{"formula": "bare rutile TiO2(110)", "case": "ordered monolayer of the phosphonic acid C7H9O3P (R-PO(OH)2 → RPO3H* + H*, R = benzyl, H* on a surface anion), 5.23 molecules per nm², 2 per cell", "xc": "optB88-vdW on rev-vdW-DF2 geometries", "remark": "not checked against measurements; sensitive to the slab's thickness; not every molecule is bonded to the surface; protons moved, so the layer isn't quite the equation's product", "reaction energy per molecule (from the uncoated surface and the gas, negative if favourable) [eV]": -2.36}
{"formula": "ZnInGaO4", "sg": "R3m, #160", "case": "point defect As_Zn, ordered approximant, net defect charge +1 e, 1×10²⁶ defects/m³, e-ph scattering omitted", "xc": "r²SCAN + T-matrix and Boltzmann transport", "remark": "this method missed its lab check on dopants that give free carriers; the defect's scattering is probably a little low; the real, disordered material conducts heat much less well", "lattice thermal conductivity at 300 K (along c) [W/(m K)]": 13.1}